Calculated properties

free-standing (100) slab of antipolar orthorhombic (Pbca) Hf0.5Zr0.5O2 with 6 cation layers, indexed on a 10.0 × 5.2 × 5.1 Å cell, Hf and Zr in alternate planes, with 3 H2O taken up on each face per 27 Å² cell; one-shot HSE06 on r2SCAN+rVV10 orbitals and geometries (remark: not checked against measurements); total energy referenced to the bulk monoclinic (P21/c) crystal and isolated H2O molecules at T = 0 K -26.3 meV per cation; polymorph energy of the bulk from which the slab was cut, measured from the monoclinic (P21/c) bulk 54.8 meV per cation
t-ZrO2 (101) slab in vacuum (P42/nmc, 5 cation layers), indexed on a 3.6 × 3.6 × 5.2 Å cell, with 5 H2O taken up on each face per 45 Å² cell; r2SCAN+rVV10 (remark: not checked against measurements); total energy referenced to the bulk monoclinic (P21/c) crystal and isolated H2O molecules at T = 0 K -98.4 meV per cation; polymorph energy of the bulk from which the slab was cut, measured from the monoclinic (P21/c) bulk 60.9 meV per cation